DFT results

- Ca2SbBr (No. 166): PBEsol E_f -1.44 eV atom⁻¹
- ScGa2Zr3N6 (No. 12): MACE-MPA-0 (machine-learned potential) E_f -1.12 eV atom⁻¹
- Ti2ZrC (No. 12): optB88-vdW (remark: doubtful: it includes the strain energy of another functional's geometry) E_f -0.51 eV atom⁻¹
- PdZnF4 (No. 82): PBEsol E_f -1.61 eV atom⁻¹
- CoPSe (Pmn21): LDA (remark: doubtful: it includes the strain energy of another functional's geometry) E_f -0.57 eV atom⁻¹
- AgLaZnIn2 (No. 107): AM05 E_f -0.38 eV atom⁻¹
- Mg5PdAl (No. 123): r2SCAN E_f -0.23 eV atom⁻¹
- TiIr3 (P63/mmc): MACE-MPA-0 (machine-learned potential) E_f -0.67 eV atom⁻¹
- ReMo2S5Te (No. 8): rev-vdW-DF2 E_f -0.72 eV atom⁻¹
- GaAl3P3As (Amm2): BEEF-vdW E_f -0.56 eV atom⁻¹
- Hf3ZrN2 (Amm2): SevenNet-0 (machine-learned potential) E_f -1.28 eV atom⁻¹
- NbVN (P31m): optB88-vdW E_f -1.03 eV atom⁻¹
- Mg2Sn2Se3Te (No. 8): MACE-MPA-0 (machine-learned potential) E_f -0.71 eV atom⁻¹
- Na2ZnSnSeS3 (No. 8): PET-OMAD-S (machine-learned potential) E_f -0.76 eV atom⁻¹
- Zr2TaRu6Al3 (Cmmm): AM05 (remark: doubtful: it includes the strain energy of another functional's geometry) E_f -0.62 eV atom⁻¹
- Ta2WMoSe8 (P3m1): rVV10 E_f -0.62 eV atom⁻¹
- YScZr (P3m1): rev-vdW-DF2 E_f 0.08 eV atom⁻¹
- Y3ScC2S2 (No. 156): PBEsol E_f -1.34 eV atom⁻¹
- Li4Ba2Ca2SbAs3 (No. 8): MACE-MPA-0 (machine-learned potential) E_f -0.99 eV atom⁻¹
- Ge3Sn6C (R3m): PBEsol E_f 0.35 eV atom⁻¹
- TaMn4Rh (F-43m): PET-OMat-S (machine-learned potential) E_f -0.18 eV atom⁻¹
- Mg2Y3Zn (No. 164): PBEsol E_f -0.16 eV atom⁻¹
- Cd2Hg2SeTe3 (No. 25): N12 E_f -0.28 eV atom⁻¹
- Zr3In (Pm-3n): LDA E_f -0.32 eV atom⁻¹